Task: estimate the r2SCAN+rVV10 result for a free-standing ZrO2 slab (parent phase: monoclinic P21/c, orientation: (001), cation layers: 6) (double-sided HF adsorption, 2 per side per 27 Å² cell) (remark: not checked against measurements; sensitive to the arrangement of H; the k-mesh can miss a band edge).
Answer: depth of the bulk conduction band minimum below the mean vacuum level of the two faces 3.20 eV

Task: estimate the r2SCAN+rVV10 result for a free-standing (-111) film of 5 cation layers cut from monoclinic (P21/c) HfO2 (at +1.5% biaxial strain, bare) (remark: not checked against measurements; the k-mesh can miss a band edge).
Answer: depth of the bulk conduction band minimum below the mean vacuum level of the two faces 2.60 eV

Task: estimate the one-shot HSE06 on r2SCAN+rVV10 orbitals and geometries result for a free-standing (010) slab of antipolar orthorhombic (Pbca) Hf0.5Zr0.5O2 with 8 cation layers (indices in the a, b, c = 10.0, 5.2, 5.1 Å setting, Hf/Zr alternating plane by plane, adsorbate-free) (remark: not checked against measurements; the k-mesh can miss a band edge).
Answer: electron affinity from the bulk band edge for the surface with the higher vacuum level 4.20 eV and electron affinity χ of the lower-E_vac face, referenced to the bulk conduction band minimum 3.23 eV